DFT (LDA) run on Al3As2Sb (Imm2), [100]–[001] shear strain: +1.12% (remark: doubtful) finished: harmonic mean of the directional hole effective masses = 0.197 m_0
DFT (LDA) run on ordered Al0.5In1.5O3 (R32), R3 site ordering, fraction of unlike pairs = 38% (remark: doubtful) finished: harmonic mean of the directional hole effective masses = 3.478 m_0